Simulation summary

formula & symmetry & system & method & result \\
\hline
Zn$_{3}$TeSe$_{2}$ & Cc & Fe substituting for Zn (Fe$_{Zn}$), 4a site at (0.03, 0.41, 0.02) & r2SCAN+rVV10 with HSE06 band edges & emission width at 300 K (electron capture at charge +1) 0.22 eV \\
(100) Pb$_{2}$MgTeO$_{6}$ surface & Fm$\bar{3}$m & a half-occupied layer of Pb$_{2}$O$_{2}$ termination above MgTeO$_{4}$ & r²SCAN & surface energy 0.92 J/m2 \\